Task: estimate the PBE+U result for NaLi₃Mn₄O₈ (space group C2/m).
Answer: maximum site-projected spin moment 3.860 μ_B

Q: What does HSEsol give for WVS4 (space group P-6m2)?
A: The maximum site-projected spin moment is 0.964 μ_B.